HSE predicts that Pd3Sb2 (Ibam) (remark: doubtful: it includes the strain energy of another functional's geometry) has a formation enthalpy of -0.59 eV per atom. r²SCAN predicts that LuPtAs (P63/mmc) has a lattice parameter along the a axis of 4.231 angstrom and a lattice constant c of 14.95 angstrom. LDA gives Hg substituting for In in HfIn2 (P4/mmm) (1 in 16) (remark: doubtful: it includes the strain energy of another functional's geometry) a substitution energy of 0.14 eV. GGA-PBEsol predicts that a neutral tantalum-on-titanium antisite (Ta(Ti)) in tetragonal intermetallic Ti2TaSn (#123) (32-atom cell) has a near-Fermi-level density of states (DOS, window half-width ≈ 0.4 eV) of 0.793 states/eV per atom. r²SCAN+rVV10 gives a neutral Pt-on-Ta antisite in TiTaCo4Pt2 (Pmm2) (32-atom cell) (remark: doubtful) a near-Fermi-level density of states (DOS, window half-width ≈ 0.4 eV) of 0.640 states/eV per atom, a spin polarization around the Fermi energy of -71.10 %, a net spin magnetisation per cell of 15.92 μB and a largest atomic spin magnetic moment of 1.561 μB. HSE predicts that the (110) surface of Au2Al (Fm-3m) (4.2 Å film) (remark: doubtful: it includes the strain energy of another functional's geometry) has a surface energy of 0.81 J m⁻². r²SCAN predicts that the (100) surface of YNiCuSi2 (I-4m2) (5.9 Å film) has a near-Fermi-level density of states (DOS, window half-width ≈ 0.2 eV) of 0.621 states/eV per atom. HSE gives a neutral aluminum-on-arsenic antisite (Al(As)) (site 1 of 8) in monoclinic ordered In0.25Al0.75BAs2 (#8) (48-atom cell) a near-Fermi-level density of states (DOS, window half-width ≈ 0.4 eV) of 0.064 states/eV per atom.